initially bare amorphous HfO2 surface modified by 2.5 added HF per nm², recoil ejection of OH from the surface, single trajectory, recoil energy 8.592 eV, whole OH group kicked along the outward surface normal, 3 O–Hf bonds to the surface, group's O atom 1.76 Å below the topmost atom, 1.19 nm² cell, 0 K
functional: r2SCAN molecular dynamics
remark: a learned potential made the glass
largest displacement of any substrate atom when the OH fragment breaks free of the surface: 1.04 angstrom